Calculated properties

Crystal & Space group & System & Functional & Remark & Result \\
\hline
tin (Sn) & No. 225 & - & DFT-PBEsol & doubtful & average Fermi velocity 14.81 10⁵ m/s \\
Mg$_4$GeSiO$_8$ & No. 216 & cell parameters taken from Mg$_4$SnSiO$_8$ & PBE0 & - & computed bandgap energy 5.98 eV \\